Compound, System, Theory, Remark, Result
amorphous SiO2 with 4.1 OH per nm², "reaction MoF6 → MoF5* + F* at a full inhibitor layer of trimethoxy(propyl)silane (bound by Si(nPr)(OMe)3 + H* → SiC5H13O2* + CH4O; 2.8 per nm²), 1.45 nm² cell", HSE06-D3(BJ)//r²SCAN+rVV10, "not checked against measurements; an inhibitor lifts off the surface, over an unknown barrier; an unconfirmed saddle; includes a rearrangement of the surface; one patch of a glass that a learned potential made; the slab has a lower form", ETS relative to the separated reactants 1.30 eV; activation barrier from the adsorbed state 1.58 eV
"Ru (0001), bare", "reaction Ru(C6H6)(chd) → Ru(chd)* + C6H6* (Ru(C6H6)(chd) = (benzene)(1,3-cyclohexadiene)ruthenium), 1.01 nm² supercell", r²SCAN+rVV10, this method missed its lab check on barriers; a higher saddle may lie on the way; crowded by its periodic images; the saddle covers only part of the step, ETS relative to the separated reactants -3.10 eV
amorphous Si3N4 with 4.3 NH2 and 4.3 NH per nm², "reaction N-H* + HfCl4 → N-HfCl3* + HCl at a full inhibitor layer of HCOOH (bound by HCOOH + NH2* → CHO2* + NH3; 4.3 per nm²), 1.16 nm² cell", optB88-vdW//r²SCAN+rVV10, not checked against measurements; its edge-sharing tetrahedra may be unusually reactive; one patch of a glass that a learned potential made; the slab has a lower form, "ETS relative to the separated reactants 0.15 eV; activation barrier from the adsorbed state 1.72 eV; shift of the transition-state energy by the inhibitor, inhibited less uninhibited surface, each at its best site 1.37 eV; ΔE_rxn (separated reactants → separated products) 0.09 eV"
"Mo (110), bare", "reaction Hf(NMe2)4 → Hf(NMe2)3* + NMe2* (Hf(NMe2)4 = tetrakis(dimethylamido)hafnium) at a full inhibitor layer of (dimethylamino)trimethylsilane (bound by SiMe3(NMe2) → SiC5H14N* + ½ H2; 2.0 per nm²), 1.54 nm² supercell", r²SCAN+rVV10, "not checked against measurements; the inhibitors move aside, over an unknown barrier", "ETS relative to the separated reactants 0.65 eV; activation barrier from the adsorbed state 1.29 eV; shift of the transition-state energy by the inhibitor, inhibited less uninhibited surface, each at its best site 3.85 eV; adsorbed-product state energy with respect to the isolated reactants 0.49 eV"
Cu2O(100) with 5.6 bridging OH per 100 Å² (model for the native oxide on copper), "reaction Ru(tmm)(CO)3 → Ru(tmm)(CO)2* + CO (Ru(tmm)(CO)3 = tricarbonyl(trimethylenemethane)ruthenium) at a full inhibitor layer of acetic acid (bound by AcOH + OH* → C2H3O2* + H2O; 5.6 per nm²), 1.43 nm² supercell", rev-vdW-DF2//r²SCAN+rVV10, "not checked against measurements; a surface atom is drawn up, over an unknown barrier; from a constrained structure, not a true saddle; its electronic state is in doubt", "ETS relative to the separated reactants 3.99 eV; activation barrier from the adsorbed state 4.37 eV; shift of the transition-state energy by the inhibitor, inhibited less uninhibited surface, each at its best site 3.08 eV"
a-HfO2 (6.7 OH/nm²), "reaction O-H* + Hf(MeCp)2Me2 → O-Hf(MeCp)2Me* + CH4 (Hf(MeCp)2Me2 = dimethylbis(methylcyclopentadienyl)hafnium) at a full inhibitor layer of bis(dimethylamino)dimethylsilane (bound by SiMe2(NMe2)2 + H* → SiC4H12N* + C2H7N; 1.7 per nm²), 1.19 nm² supercell", optB88-vdW//r²SCAN+rVV10, not checked against measurements; one patch of a glass that a learned potential made, "ETS relative to the separated reactants 0.86 eV; shift of the transition-state energy by the inhibitor, inhibited less uninhibited surface, each at its best site 1.45 eV; adsorbed-product state energy with respect to the isolated reactants -1.79 eV; ΔE_rxn (separated reactants → separated products) -1.45 eV"
amorphous Al2O3 with 7.2 OH per nm², "reaction [C4H9O3P]H* + Ru(EtCp)2 → [C4H9O3P]Ru(EtCp)* + EtCpH (Ru(EtCp)2 = bis(ethylcyclopentadienyl)ruthenium) at a full inhibitor layer of butylphosphonic acid (bound by BuPO3H2 + OH* → PC4H10O3* + H2O; 5.4 per nm²), 1.11 nm² cell", optB88-vdW//r²SCAN+rVV10, not checked against measurements; an unconfirmed saddle; one patch of a glass that a learned potential made; the reference layer relaxed to a lower form; the slab has a lower form, ETS relative to the separated reactants 2.37 eV; activation barrier from the adsorbed state 3.36 eV
"W (110), bare", "reaction Hf(NMe2)4 → C8H23HfN4* + H* (by C-H scission; Hf(NMe2)4 = tetrakis(dimethylamido)hafnium) at a full inhibitor layer of trimethylamine (bound by NMe3 → C3H8N* + ½ H2; 3.4 per nm²), less one molecule per cell,, 1.48 nm² supercell", optB88-vdW//r²SCAN+rVV10, not checked against measurements, "ETS relative to the separated reactants 0.22 eV; activation barrier from the adsorbed state 1.22 eV; shift of the transition-state energy by the inhibitor, inhibited less uninhibited surface, each at its best site 3.14 eV; adsorbed-product state energy with respect to the isolated reactants -1.15 eV"
a-SiN:H with 20 at.% H (Si44N62H26 model), "reaction Si-N + NH3 → Si-NH2 + H-N of one molecule with one Si-N bond, at one 1.79 Å bond picked for a low transition state and for a low product, with the attacked Si bonded to 1 H and 3 N, and the leaving N to 1 H and 2 Si at angles of 109° and 136° to the bond", PBE0-D3(BJ) on r²SCAN+rVV10 geometries, "barely checked against measurements; the glass is a bond-switching model; probably about 0.2 eV too low, to judge by coupled cluster on molecules; includes a lasting rearrangement of the glass", ΔE‡ (relative to the separated gas molecule and glass) 0.09 eV
clean TiN (100) facet, "reaction [C2F3O2]* + Ru(tmm)(CO)3 → [C2F3O2]Ru(tmm)(CO)2* + CO (Ru(tmm)(CO)3 = tricarbonyl(trimethylenemethane)ruthenium) at a full inhibitor layer of CF3COOH (bound by CF3COOH → C2O2F3* + ½ H2; 5.6 per nm²), 1.78 nm² supercell", rev-vdW-DF2//r²SCAN+rVV10, "not checked against measurements; from a constrained structure, not a true saddle", ETS relative to the separated reactants 7.99 eV
vitreous La2Si2O7, "reaction La-O + H2O → La-OH + H-O of one molecule with one La-O bond, reaction at one typical 2.43 Å bond, where the attacked La has 8 O ligands and the departing O binds 1 Si and 2 La at 108° and 157° to that bond", r²SCAN on r²SCAN+rVV10 geometries, "barely checked against measurements; a learned potential made the glass; other bonds change too; probably about 0.2 eV too low, to judge by coupled cluster on molecules; the search is unsure in glasses with a metal", ΔE‡ (relative to the separated gas molecule and glass) 0.36 eV; activation energy relative to the molecule's lowest-energy state next to the bond 0.18 eV
"Cu (111), bare", "reaction [C6H6N]* + Hf(MeCp)2Me(OMe) → Me* + [C6H6N]Hf(MeCp)2(OMe) (Hf(MeCp)2Me(OMe) = methoxo(methyl)bis(methylcyclopentadienyl)hafnium) at a full inhibitor layer of aniline (bound by aniline → C6H6N* + ½ H2; 5.4 per nm²), less one molecule per cell,, 1.48 nm² supercell", rev-vdW-DF2//r²SCAN+rVV10, "not checked against measurements; a higher saddle may lie on the way; a surface atom is drawn up, over an unknown barrier; an inhibitor lifts off the surface, over an unknown barrier; from a constrained structure, not a true saddle", ETS relative to the separated reactants 1.07 eV; activation barrier from the adsorbed state 1.62 eV
organosilicate glass (SiCOH) with CH2 as a quarter of its bridges (modelled as Si32C16O48H32), "reaction Si-C + HF → Si-F + H-C of one molecule with one Si-C bond, at one 1.86 Å bond picked as typical, with the attacked Si bonded to 2 O and 2 C, and the leaving C to 2 H and 2 Si at angles of 108°, 110° and 118° to the bond", PBE0-D3(BJ) on r²SCAN+rVV10 geometries, "barely checked against measurements; the glass is a bond-switching model; probably about 0.2 eV too low, to judge by coupled cluster on molecules", ΔE‡ (relative to the separated gas molecule and glass) 1.67 eV; activation energy relative to the molecule's lowest-energy state next to the bond 2.14 eV
borophosphosilicate glass with a 3:2:14 molar ratio of boron to phosphorus to silicon (model composition Si28B6P4O75), "reaction B-O + H2 → B-H + H-O of one molecule with one B-O bond, typical-bond average, N = 3", r²SCAN+rVV10, "barely checked against measurements; the glass is a bond-switching model; probably about 0.2 eV too low, to judge by coupled cluster on molecules; at some sites the attacked bond doesn't fully break", ΔE‡ (relative to the separated gas molecule and glass) 2.12 eV; activation energy relative to the molecule's lowest-energy state next to the bond 2.22 eV
porous organosilicate glass (SiCOH) with two methyl groups to three Si (modelled as Si27C18O45H54), "reaction Si-O + HCl → Si-Cl + H-O of one molecule with one Si-O bond, at one 1.63 Å bond picked for a low transition state, with the attacked Si bonded to 3 O and 1 C, and the leaving O to 2 Si at an angle of 144° to the bond", rev-vdW-DF2 on r²SCAN+rVV10 geometries, "barely checked against measurements; the glass is a bond-switching model; probably about 0.2 eV too low, to judge by coupled cluster on molecules", ΔE‡ (relative to the separated gas molecule and glass) 0.86 eV; activation energy relative to the molecule's lowest-energy state next to the bond 1.17 eV
vitreous Zr2Al2O7, "reaction Zr-O + H2O → Zr-OH + H-O of one molecule with one Zr-O bond, typical-bond average, N = 2", PBE0-D3(BJ) on r²SCAN+rVV10 geometries, "barely checked against measurements; a learned potential made the glass; probably about 0.2 eV too low, to judge by coupled cluster on molecules; the search is unsure in glasses with a metal; many such bonds gave no path; the molecule may have easier ways to react; at some sites the attacked bond doesn't fully break; a higher saddle may lie on the way; at some sites a higher saddle may lie on the way", ΔE‡ (relative to the separated gas molecule and glass) 1.99 eV